Calculated properties

* Ti2Ge2SbTe (P4mm, #99): a learned potential, harmonic, on a structure that the potential relaxed and DFT didn't lowest optical phonon at Γ (negative if imaginary) by a learned potential 95 cm⁻¹, highest phonon at Γ without the LO shift by a learned potential 270 cm⁻¹, lowest phonon among the waves that double the cell (negative if imaginary) by a learned potential 55 cm⁻¹, most imaginary phonon (negative, or 0 if there is none) by a learned potential 0 cm⁻¹, top of the phonon spectrum by a learned potential 278 cm⁻¹, mean phonon frequency by a learned potential 173 cm⁻¹